PBEsol predicts that Ca2PH (P-6m2) (at 6 GPa) has a calculated lowest direct bandgap of 1.709 eV.
HSE06@PBE gives Ga₂InPAs₂ (Imm2, #44) a calculated lowest direct bandgap of 0.910 eV.
GW (G₀W₀@PBE) gives H₂S (P4₂nm, #102) a calculated lowest direct bandgap of 6.877 eV.
LDA predicts that Cd2SSe (I212121) (+2% biaxial strain in the (001) plane, other dimensions held) has a calculated lowest direct bandgap of 0.356 eV.
HSEsol gives Sn3Si7 (R3m) (-1.6% biaxial strain in the (0001) plane) a calculated lowest direct bandgap of 0.862 eV.
r2SCAN gives strontium aluminum titanium oxide (SrAl₂TiO₆) (R32, #155) a calculated lowest direct bandgap of 2.207 eV.
PBEsol gives gallium aluminum phosphide (Ga₂AlP₃) (P3m1, #156) a calculated lowest direct bandgap of 1.879 eV.
GW (G₀W₀@LDA) gives 2H-AlN (under biaxial strain of -0.8% in the (0001) plane) a calculated lowest direct bandgap of 6.231 eV. In experiments on unstrained AlN (P63mc), the band gap is 6.0 eV (direct).